AgBSe2, (110) film, about 8 Å thick (on the ordered crystal's own axes), with S for the outermost Se / HSE06 / ionization energy: 6.07 eV
(110) half-Heusler ZrNiGe surface (space group F-43m), 8.2 Å slab / HSEsol+SOC / ionization energy: 3.90 eV
(001) Al2MoO6 surface (space group P4_2/mnm), 12.9 Å slab / WC / ionization energy: 5.09 eV
(010) double perovskite In2MnNiO6 surface, 8.0 Å slab / PBEsol / ionization energy: 5.51 eV